| Compound | Symmetry | Case | Functional | Remark | Result |
|---|---|---|---|---|---|
| Ir | Fm-3m | suspended (110)-oriented film, 1.09 nm in thickness,, slab of 8 atomic layers, ordered F adlayer (9.5 atoms/nm²) on the top surface | r2SCAN meta-GGA | magnetic here, unlike the bulk, perhaps spuriously | vertical distance of fluorine above the slab's uppermost atom 1.70 Å; shortest F–Ir adsorbate–substrate distance 1.90 Å |
| non-crystalline TiO2 with 4.1 surface OH groups per square nanometer | - | reaction O-H* + Ru(EtCp)2 → O-Ru(EtCp)* + EtCpH (Ru(EtCp)2 = bis(ethylcyclopentadienyl)ruthenium) at a full inhibitor layer of 3-hexyne (bound by hexyne + H* → C6H11*; 2.7 per nm²), in-plane cell area 1.46 nm² | r²SCAN+rVV10 | not checked against measurements; one patch of a glass that a learned potential made | ΔE_rxn (separated reactants → adsorbed products) 2.23 eV |
| SiH2F2(a) → SiHF2(a) + H(a) on CoSi(100)-Co/Si | - | - | optB88-vdW//rev-vdW-DF2 | the same calculation in rev-vdW-DF2 missed its lab check; it probably has a faster way to split | E_TS − E_IS, with the adsorbed reactant as initial state 0.35 eV; saddle-point energy with respect to the gaseous reactant -0.81 eV |
| (Sc + P)-doped rutile TiO2 (8-f.u. cell, Ti sites substituted with 1 Sc and 1 P) | - | minimum-energy arrangement among those tried, cell and ions relaxed to zero stress, Cm, a ≤ b along the undistorted rutile axes, single-domain state, fixed cell, 0 K | GGA-PBEsol | the same calculation in r2SCAN+rVV10 missed its lab check; a very soft mode makes the permittivity uncertain along one axis; the cell is polar, so this may be a frozen ferroelectric's response; undoped rutile TiO2 comes out much too soft | mean static relative permittivity 136; static dielectric constant ε_0 in the a direction 161; total (electronic + ionic) dielectric constant along b 161; static dielectric constant along c 84.8 |
| gaseous TiCl3I | - | name: trichloroiodotitanium | B2GP-PLYP-D3(BJ)//ωB97X-D3(BJ) | not checked against measurements; probably a little low, as the bonds to iodine come out too short | vertical electron affinity (VEA) 2.13 eV; anion VDE 2.92 eV |
| B2 ScZn | - | r²SCAN geometry | LAK + Boltzmann transport with a constant relaxation time | the same calculation in r2SCAN missed its lab check on Hall coefficients for a constant mean free path; the mean Hall coefficient's sign depends on the scattering that is assumed | ordinary R_H at 295 K (low-field limit, negative if electron-like) 1.21 ×10⁻¹⁰ m³/C |
| amorphous InGaZnO4 with a low mass density of 5.53 g cm⁻³ | - | In atom (bonded to 5 O; 3.96 Å from the defect) at an O vacancy holding one H (charge +1; as H on metal; the missing O was bonded to 1 In and 2 Zn; nearest metals Zn at 1.5 Å, Zn at 1.6 Å, In at 2.5 Å, Ga at 2.9 Å and Zn at 3.4 Å) | HSE06 on r²SCAN geometries | such values missed their lab check, which had only other elements; a learned potential made the glass | QCC C_Q for In-115 210 MHz |
| one Zn atom filling a single Ni vacancy 0.2 Å beneath the Al/Ni-terminated (110) facet of NiAl | - | - | rev-vdW-DF2 | - | Zn height above the topmost atoms of the clean surface 0.50 Å; shift of Zn from its lattice site 0.70 Å; Zn–Al NN distance 2.62 Å; Zn–Ni NN distance 2.87 Å; net charge on zinc (Bader partitioning) -0.50 e; largest atomic displacement in the host lattice 0.09 Å |
| gas-phase reaction [Mo(OEt)4]2 → 2 Mo(OEt)4 | - | - | a collision-limit estimate on ωB97M-V//PBE0-D3(BJ) | not checked against measurements; a ground state's spin is unsure | log10 of the upper limit to the high-pressure-limit rate constant (s⁻¹) at 200 °C -0.6; log10 of the upper limit to the high-pressure-limit rate constant (s⁻¹) at 300 °C 3.3; log10 of the upper limit to the high-pressure-limit rate constant (s⁻¹) at 400 °C 6.0 |
| V_O with 2 added H near the a-Al2O3/a-SiO2 interface | - | distance from interface 1 into the amorphous Al2O3: 2.1 Å | TASK | one site in one model; the same calculation in HSE06 missed its lab check | (+2/0) charge transition level above the VBM of amorphous Al2O3 2.52 eV |
| (Y, Nb) co-doped monoclinic ZrO2 (P21/c) with 6.25% Y and 6.25% Nb on the cation sites | - | stress-free, Zr28Y2Nb2O64 SQS supercell, one configuration | DFT-LDA | - | average low-frequency dielectric constant at constant strain 20.2; lowest principal static dielectric constant at constant strain 16.3; intermediate principal value of the clamped static dielectric tensor 21.2; largest principal static relative permittivity ε^S 23.1 |
| bare Cu(111) slab | - | reaction AlEt3 → C6H14Al* + H* (by C-H scission; AlEt3 = triethylaluminium), 0.88 nm² surface unit cell, gas-phase pressure of 10 Pa | transition-state theory on r²SCAN+rVV10 | this method missed its lab check on sticking probabilities; crowded by its periodic images | Arrhenius activation energy for reaction from the adsorbed state (250 °C) 0.84 eV; log₁₀ of the Arrhenius prefactor for the surface reaction starting from the adsorbed state, in s⁻¹, at 250 °C 13.3; common logarithm of the forward reaction rate coefficient (per second, from the adsorbed state) at 250 °C 5.3; log10 of the reverse rate constant in s⁻¹ at 250 °C 6.5; decadic logarithm of the reaction probability per incident molecule at 250 °C -0.1 |
| amorphous Al2O3 with 7.2 OH per nm² | - | reaction [C4H12NSi]* + Mo(C6H6)2 → [C4H12NSi]Mo(C6H6)* + C6H6 at a full inhibitor layer of bis(dimethylamino)dimethylsilane (bound by SiMe2(NMe2)2 + H* → SiC4H12N* + C2H7N; 1.8 per nm²), 1.11 nm² cell | r²SCAN+rVV10 | not checked against measurements; a structure isn't fully relaxed; from a constrained structure, not a true saddle; one patch of a glass that a learned potential made; the slab has a lower form; the true top may be higher | TS energy relative to separated reactants 1.79 eV |
| native cobalt oxide, modelled as wurtzite CoO(0001) with 5.7 bridging OH/nm² | - | tetrakis(dimethylamido)hafnium adsorbed on a full inhibitor layer of acetic acid (bound by AcOH + OH* → C2H3O2* + H2O; 5.7 per nm²), less one molecule per cell,, 1.40 nm² surface unit cell, gas-phase pressure of 10 Pa | transition-state theory on r²SCAN+rVV10 | not checked against measurements; with estimated vibrations | log10 of the fractional coverage of physisorbed or chemisorbed intact molecules in equilibrium with the gas at 250 °C, not counting reactions -8.1 |
| the reactant complex of the gas-phase abstraction Ir(EtCp)(cod) + OH → Ir(cyclo[C(CH2CH2)CHCHCHCH])(cod) + H2O | - | doublet; cod: 1,5-cyclooctadiene | ωB97X-D3(BJ) | - | r(C–H) of the scissile bond 1.10 Å; Mayer bond order (MBO) of the C–H bond cleaved during the reaction 0.97; d(O–H) for the bond formed by the reaction 2.55 Å; O-H MBO (bond formed on reaction) 0.00 |
| rutile TiO2 with 2 Ga for Ti and 1 O vacancy in 8 formula units | - | lowest arrangement found, (110) film clamped to the lattice of MoO2, space group P1, the ideal rutile cell's axes a ≤ b | PBEsol on r²SCAN+rVV10 geometries | not checked against measurements; for one orientation of the dopants | average gallium Born charge along a 3.09 e; average Born dynamical charge of Ga along b 3.13 e; mean cc component of the Born effective charge tensor of Ga 3.85 e; average titanium Born charge along a 5.11 e; average Born dynamical charge of Ti along b 5.11 e; mean cc component of the Born effective charge tensor of Ti 6.32 e |